Simulation summary

[rev-vdW-DF2//r²SCAN+rVV10] clean AlN(000-1)-2×2 with Al adatoms, neutral As atom on N's site, 1.00 nm² cell (remark: r2SCAN+rVV10 missed its lab check): segregation energy E(adatom-bearing top-layer site) − E(atomic layer 5) = -3.26 eV, segregation energy from the fifth atomic layer to a threefold top-layer site (negative if favourable) = -2.63 eV, E_seg (atomic layer 5 → 3, negative if favorable) = -1.83 eV